Relaxed structures from a DFT study of these cases:
- tetraisopropoxohafnium adsorbed on a full inhibitor layer of aniline (bound by aniline → C6H6N* + ½ H2; 2.7 per nm²) on bare W(110)
- the reaction [C6H5N]H* + Hf(OiPr)4 → [C6H5N]Hf(OiPr)3* + iPrOH (Hf(OiPr)4 = tetraisopropoxohafnium) at a full inhibitor layer of aniline (bound by aniline → C6H6N* + ½ H2; 2.7 per nm²) on bare W(110)
- the reaction Hf(OiPr)4 → C12H27HfO4* + H* (by C-H scission; Hf(OiPr)4 = tetraisopropoxohafnium) at a full inhibitor layer of aniline (bound by aniline → C6H6N* + ½ H2; 2.7 per nm²) on bare W(110)
- the reaction Hf(OiPr)4 → Hf(OiPr)3* + OiPr* (Hf(OiPr)4 = tetraisopropoxohafnium) at a full inhibitor layer of aniline (bound by aniline → C6H6N* + ½ H2; 2.7 per nm²) on bare W(110)
- tetraisopropoxohafnium adsorbed on a full inhibitor layer of aniline (bound by aniline → C6H6N* + ½ H2; 2.7 per nm²), less one molecule per cell, on bare W(110)
- the reaction Hf(OiPr)4 → Hf(OiPr)3* + OiPr* (Hf(OiPr)4 = tetraisopropoxohafnium) at a full inhibitor layer of aniline (bound by aniline → C6H6N* + ½ H2; 2.7 per nm²), less one molecule per cell, on bare W(110)

They can include metastable forms and reference structures, such as a clean host or a free molecule. Learned potentials proposed many of the starting structures, and made any amorphous part.

A slab (C30H46HfN3O4W84), relaxed in r2SCAN+rVV10 with the first 42 atoms held:
168
Lattice="12.9382 0 0 -5.9863 11.47 0 0 0 27.5" pbc="T T F"
W 3.862 0.273 6
W 11.586 0.819 6
W 6.373 1.365 6
W 1.159 1.912 6
W 8.883 2.458 6
W 3.669 3.004 6
W -1.545 3.55 6
W 6.179 4.096 6
W 0.965 4.643 6
W 8.69 5.189 6
W 3.476 5.735 6
W -1.738 6.281 6
W 5.986 6.827 6
W 0.772 7.374 6
W 8.497 7.92 6
W 3.283 8.466 6
W -1.931 9.012 6
W 5.793 9.558 6
W 0.579 10.104 6
W -4.635 10.651 6
W 3.09 11.197 6
W 0 0 8.235
W 7.724 0.546 8.235
W 2.51 1.092 8.235
W 10.235 1.639 8.235
W 5.021 2.185 8.235
W -0.193 2.731 8.235
W 7.531 3.277 8.235
W 2.317 3.823 8.235
W 10.042 4.37 8.235
W 4.828 4.916 8.235
W -0.386 5.462 8.235
W 7.338 6.008 8.235
W 2.124 6.554 8.235
W -3.09 7.101 8.235
W 4.635 7.647 8.235
W -0.579 8.193 8.235
W 7.145 8.739 8.235
W 1.931 9.285 8.235
W -3.283 9.832 8.235
W 4.441 10.378 8.235
W -0.772 10.924 8.235
W 3.872 0.272 10.436
W -1.544 3.548 10.437
W 0.751 7.4 10.44
W 3.289 8.45 10.444
W 0.584 10.104 10.422
W 3.112 11.168 10.416
W 11.587 0.836 10.45
W 6.355 1.37 10.461
W 1.157 1.919 10.525
W 8.886 2.457 10.474
W 3.644 3.016 10.48
W 6.207 4.081 10.464
W 0.964 4.647 10.494
W 8.697 5.206 10.48
W 3.462 5.745 10.479
W -1.75 6.283 10.484
W 5.997 6.82 10.468
W 8.495 7.909 10.503
W -1.948 9 10.505
W 5.807 9.553 10.51
W -4.621 10.652 10.502
W 7.837 0.529 12.565
W 10.247 1.702 12.606
W 10.022 4.352 12.627
W 4.85 4.856 12.63
W -0.431 5.512 12.59
W 2.054 6.565 12.649
W -0.6 8.224 12.621
W -3.281 9.808 12.638
W 4.4 10.418 12.585
W 2.637 1.079 12.685
W 5.036 2.148 12.654
W -0.194 2.771 12.682
W 7.534 3.269 12.734
W 7.346 6.013 12.688
W 4.636 7.625 12.712
W 7.109 8.75 12.689
W 1.929 9.241 12.678
W -0.693 10.931 12.689
W 12.787 0.014 12.79
W 2.269 3.927 12.853
W -3.06 7.035 12.982
N 6.251 2.113 14.381
N 0.986 3.171 14.45
N 2.622 5.622 14.414
C 6.614 0.716 14.538
C 4.004 6.001 14.577
C 0.195 9.755 14.635
C -5.108 10.436 14.577
C 2.529 10.574 14.632
C -3.761 11.107 14.567
C 8.035 0.487 14.715
C 0.994 1.776 14.68
C 6.328 5.171 14.739
C 2.266 1.093 14.801
C 4.901 4.876 14.787
C 6.826 6.519 14.845
C 5.849 7.618 14.823
C 1.623 9.458 14.821
C -0.354 11.118 14.804
C -0.251 1.119 14.941
C 4.426 7.356 14.885
H 7.868 9.401 14.916
H -0.449 8.955 15.002
H 3.565 10.429 14.976
C 6.656 11.176 15.015
H 0.475 3.736 15.13
H 6.996 4.416 15.142
O -2.869 6.872 15.079
H -2.98 10.587 15.12
H 8.631 1.258 15.182
H 11.838 1.725 15.24
H 6.015 2.584 15.256
H 2.056 5.656 15.256
H 6.148 8.535 15.322
H -2.415 8.836 15.262
H 4.525 4.037 15.366
H 7.736 6.647 15.415
H 3.76 8.044 15.388
H 2.993 1.508 15.494
H 1.889 8.638 15.479
H 5.821 10.669 15.482
H -1.173 11.3 15.499
Hf 10.25 4.629 15.624
C -2.596 7.999 15.942
H -0.523 7.387 16.196
H 10.111 0.756 16.346
O 10.397 2.765 16.27
O -0.814 4.919 16.254
H 8.22 8.316 16.373
H 1.917 4.489 16.719
C -1.352 7.776 16.786
O 8.807 5.002 16.892
C -3.75 8.36 16.865
C 10.167 1.61 17.041
H 8.037 1.977 17.117
H 6.188 4.343 17.092
H -3.608 9.379 17.238
H -0.106 3.285 17.262
H -1.058 8.721 17.253
C -0.151 4.375 17.391
H 1.28 5.996 17.432
H 12.258 1.207 17.509
C 1.274 4.904 17.497
H 7.497 6.397 17.588
H -1.561 7.053 17.573
H -3.781 7.692 17.723
C 8.85 1.705 17.79
C 7.9 5.419 17.887
C 11.298 1.301 18.018
C 6.705 4.482 18.039
H 8.607 0.752 18.267
H 7.006 3.511 18.428
H 11.09 0.353 18.519
H 1.711 4.621 18.458
H 8.925 2.473 18.562
H -1.957 4.371 18.576
C -0.911 4.657 18.679
H 5.994 4.924 18.741
H 11.374 2.077 18.78
H -0.86 5.716 18.941
C 8.602 5.575 19.229
H 9.482 6.215 19.15
H -0.478 4.089 19.505
H 8.927 4.602 19.605
H 7.922 6.012 19.964

A slab (C30H46HfN3O4W84), relaxed in r2SCAN+rVV10 with the first 42 atoms held:
168
Lattice="12.9382 0 0 -5.9863 11.47 0 0 0 27.5" pbc="T T F"
W 3.862 0.273 6
W 11.586 0.819 6
W 6.373 1.365 6
W 1.159 1.912 6
W 8.883 2.458 6
W 3.669 3.004 6
W -1.545 3.55 6
W 6.179 4.096 6
W 0.965 4.643 6
W 8.69 5.189 6
W 3.476 5.735 6
W -1.738 6.281 6
W 5.986 6.827 6
W 0.772 7.374 6
W 8.497 7.92 6
W 3.283 8.466 6
W -1.931 9.012 6
W 5.793 9.558 6
W 0.579 10.104 6
W -4.635 10.651 6
W 3.09 11.197 6
W 0 0 8.235
W 7.724 0.546 8.235
W 2.51 1.092 8.235
W 10.235 1.639 8.235
W 5.021 2.185 8.235
W -0.193 2.731 8.235
W 7.531 3.277 8.235
W 2.317 3.823 8.235
W 10.042 4.37 8.235
W 4.828 4.916 8.235
W -0.386 5.462 8.235
W 7.338 6.008 8.235
W 2.124 6.554 8.235
W -3.09 7.101 8.235
W 4.635 7.647 8.235
W -0.579 8.193 8.235
W 7.145 8.739 8.235
W 1.931 9.285 8.235
W -3.283 9.832 8.235
W 4.441 10.378 8.235
W -0.772 10.924 8.235
W 3.875 0.268 10.434
W 0.753 7.395 10.443
W 3.288 8.447 10.445
W 0.587 10.104 10.416
W 3.12 11.171 10.417
W 11.59 0.838 10.464
W 6.357 1.371 10.457
W 1.154 1.92 10.524
W 8.888 2.461 10.481
W 3.646 3.014 10.481
W -1.554 3.553 10.456
W 6.206 4.082 10.463
W 0.963 4.644 10.496
W 8.702 5.207 10.485
W 3.457 5.743 10.485
W -1.751 6.281 10.479
W 5.993 6.817 10.461
W 8.495 7.907 10.496
W -1.942 8.999 10.491
W 5.804 9.555 10.506
W -4.626 10.658 10.495
W 7.84 0.532 12.544
W 10.246 1.709 12.649
W 4.855 4.849 12.635
W -0.454 5.526 12.6
W -0.588 8.228 12.607
W 7.083 8.758 12.647
W -3.267 9.834 12.615
W 4.402 10.423 12.589
W 2.655 1.076 12.68
W 5.054 2.144 12.655
W -0.212 2.787 12.696
W 7.538 3.279 12.737
W 10.031 4.361 12.678
W 7.342 6.017 12.686
W 2.052 6.555 12.669
W 4.632 7.61 12.716
W 1.935 9.233 12.665
W -0.677 10.924 12.691
W 12.814 0.03 12.806
W 2.266 3.903 12.842
W -3.083 7.112 12.96
N 6.291 2.104 14.375
N 1.007 3.063 14.425
N 2.637 5.591 14.434
C 6.665 0.708 14.529
C -4.989 10.322 14.548
C -3.658 11.033 14.539
C 1.049 1.657 14.634
C 4.025 5.973 14.586
C 2.573 10.552 14.566
C 8.093 0.476 14.679
C 0.235 9.748 14.667
C 2.345 1.018 14.789
C 4.929 4.854 14.798
C 6.356 5.15 14.757
O -3.187 7.637 14.813
C 5.878 7.588 14.815
C 1.665 9.447 14.81
C -0.303 11.116 14.812
C 6.858 6.492 14.856
C 4.453 7.333 14.886
H 8.012 9.278 14.868
H 3.619 10.4 14.887
C -0.151 0.964 15.012
C 6.785 11.03 15.047
H 7.032 4.39 15.134
H -0.397 8.956 15.062
H -2.861 10.525 15.077
H 8.694 1.213 15.193
H 0.575 3.596 15.183
H 6.055 2.57 15.253
H 2.092 5.577 15.294
H 6.187 8.509 15.298
H 11.93 1.517 15.362
H 4.552 4 15.355
H 7.78 6.639 15.406
H 3.796 8.019 15.407
H 3.032 1.434 15.522
H 1.947 8.629 15.465
H 5.963 10.492 15.499
H -1.118 11.315 15.505
Hf 10.413 3.802 15.622
H -0.793 6.941 15.6
H -2.118 9.121 15.703
C -2.551 8.15 15.968
H 10.301 0.09 16.422
O -0.749 4.163 16.44
C -1.438 7.244 16.431
O 10.134 2.11 16.516
O 9.061 4.793 16.587
H -4.33 9.094 16.806
H -1.859 6.345 16.875
H 1.91 3.683 17.021
H 0.966 2.189 17.085
H 6.397 4.135 17.134
C -3.56 8.374 17.083
H 8.003 0.621 17.24
C 10.163 0.862 17.189
H -0.829 7.75 17.184
H 8.901 7.429 17.341
H 7.573 2.854 17.492
C 1.145 3.14 17.585
H 12.276 0.993 17.666
C -0.126 3.971 17.712
H 0.832 5.904 17.715
C 7.198 3.828 17.805
C 8.334 4.844 17.801
C 8.857 0.583 17.915
H 7.887 5.846 17.872
H -3.047 8.756 17.969
C 11.33 0.785 18.16
H -0.83 3.427 18.354
C 0.209 5.297 18.377
H 2.909 11.053 18.354
H 1.545 2.931 18.579
H -0.681 5.868 18.629
H 5.396 11.252 18.589
H 8.708 1.303 18.722
H 6.777 3.733 18.809
H 9.718 3.647 18.937
H 10.081 5.383 18.949
H 11.193 1.496 18.978
C 9.276 4.646 18.979
H 0.767 5.113 19.298
H 8.745 4.753 19.927

A slab (C30H46HfN3O4W84), relaxed in r2SCAN+rVV10 with the first 42 atoms held:
168
Lattice="12.9382 0 0 -5.9863 11.47 0 0 0 27.5" pbc="T T F"
W 3.862 0.273 6
W 11.586 0.819 6
W 6.373 1.365 6
W 1.159 1.912 6
W 8.883 2.458 6
W 3.669 3.004 6
W -1.545 3.55 6
W 6.179 4.096 6
W 0.965 4.643 6
W 8.69 5.189 6
W 3.476 5.735 6
W -1.738 6.281 6
W 5.986 6.827 6
W 0.772 7.374 6
W 8.497 7.92 6
W 3.283 8.466 6
W -1.931 9.012 6
W 5.793 9.558 6
W 0.579 10.104 6
W -4.635 10.651 6
W 3.09 11.197 6
W 0 0 8.235
W 7.724 0.546 8.235
W 2.51 1.092 8.235
W 10.235 1.639 8.235
W 5.021 2.185 8.235
W -0.193 2.731 8.235
W 7.531 3.277 8.235
W 2.317 3.823 8.235
W 10.042 4.37 8.235
W 4.828 4.916 8.235
W -0.386 5.462 8.235
W 7.338 6.008 8.235
W 2.124 6.554 8.235
W -3.09 7.101 8.235
W 4.635 7.647 8.235
W -0.579 8.193 8.235
W 7.145 8.739 8.235
W 1.931 9.285 8.235
W -3.283 9.832 8.235
W 4.441 10.378 8.235
W -0.772 10.924 8.235
W 3.869 0.261 10.443
W 0.759 7.395 10.439
W 3.289 8.447 10.445
W 0.587 10.105 10.415
W 3.119 11.171 10.412
W 11.583 0.84 10.458
W 6.353 1.369 10.458
W 1.153 1.915 10.528
W 8.886 2.463 10.481
W 3.643 3.011 10.483
W -1.552 3.549 10.451
W 6.203 4.082 10.464
W 0.963 4.642 10.494
W 8.693 5.193 10.467
W 3.461 5.743 10.482
W -1.75 6.28 10.472
W 5.994 6.816 10.459
W 8.508 7.918 10.519
W -1.936 9.014 10.495
W 5.811 9.556 10.508
W -4.626 10.659 10.516
W 7.833 0.535 12.532
W 10.228 1.718 12.647
W 4.852 4.85 12.635
W -0.455 5.527 12.589
W -0.554 8.22 12.585
W 4.396 10.434 12.583
W 2.644 1.052 12.688
W 5.045 2.135 12.652
W -0.214 2.776 12.687
W 7.525 3.282 12.739
W 10.01 4.383 12.671
W 7.349 6.01 12.69
W 2.061 6.552 12.66
W 4.633 7.612 12.72
W 7.053 8.763 12.653
W 1.94 9.238 12.672
W -3.217 9.814 12.719
W -0.684 10.911 12.71
W 12.784 0.038 12.802
W 2.265 3.922 12.847
W -3.101 7.084 12.799
N 6.305 2.112 14.367
N 0.975 3.15 14.425
N 2.64 5.599 14.431
C 6.693 0.721 14.528
O -3.221 8.286 14.472
C 0.989 1.755 14.649
C 4.028 5.981 14.581
C -5.072 10.42 14.571
C 2.614 10.58 14.55
C -3.733 11.114 14.582
C 8.124 0.5 14.666
C 6.36 5.159 14.744
C 0.288 9.758 14.685
C 2.276 1.105 14.787
C 4.932 4.861 14.796
C 6.861 6.508 14.845
C 5.879 7.603 14.808
C 1.718 9.471 14.818
C -0.265 11.122 14.821
C 4.453 7.342 14.884
H 7.909 9.376 14.882
H 3.666 10.437 14.862
C -0.223 1.072 15
C 6.701 11.137 15.049
H 7.03 4.405 15.145
H -0.324 8.958 15.087
H 8.727 1.245 15.167
H 6.058 2.58 15.241
H 0.508 3.7 15.15
H -2.963 10.651 15.187
H 11.858 1.631 15.342
H 2.094 5.585 15.291
H -1.071 6.975 15.282
H 6.181 8.523 15.3
H 4.561 4.019 15.375
H 7.772 6.644 15.415
H 3.799 8.023 15.415
H 2.967 1.528 15.511
H 2.014 8.658 15.472
H 5.87 10.612 15.499
H -1.07 11.317 15.53
Hf 10.35 3.915 15.597
H -1.986 9.366 15.696
C -2.59 8.458 15.756
C -1.672 7.321 16.128
O -0.794 4.308 16.362
H 10.148 0.193 16.516
O 10.104 2.224 16.497
H -2.248 6.481 16.513
O 9.023 4.91 16.596
H 8.557 7.875 16.809
H -4.13 9.628 16.791
H -0.997 7.659 16.916
C -3.629 8.663 16.855
H 1.849 3.764 16.996
H 0.843 2.316 17.125
C 10.053 1.017 17.235
H 6.359 4.678 17.235
H 7.887 0.959 17.254
H 0.84 6.058 17.528
C 1.056 3.283 17.578
C -0.184 4.165 17.645
H 12.168 1.028 17.705
H 7.308 3.263 17.732
C 8.389 5.122 17.843
H -3.136 8.602 17.828
C 7.103 4.315 17.942
H 8.128 6.188 17.899
C 8.72 0.87 17.951
C 11.211 0.929 18.215
C 0.186 5.522 18.221
H -0.908 3.685 18.316
H -0.693 6.137 18.404
H 2.676 11.357 18.425
H 1.436 3.11 18.587
H 8.619 1.631 18.728
H 5.206 11.433 18.724
H 6.685 4.392 18.948
H -2.685 5.405 18.895
H 11.131 1.713 18.972
H 9.627 3.749 18.951
C 9.346 4.804 18.981
H 0.718 5.394 19.167
H 8.885 5.014 19.948
